Within r2SCAN-D4//ωB97X-D3(BJ), WClBr2⁺ formation from gas-phase WCl2Br2 (e⁻ + WCl2Br2 → WClBr2⁺ + Cl + 2e⁻) (remark: not checked against measurements; a ground state's spin is unsure) is found to have a thermochemical onset at 0 K of 11.93 eV.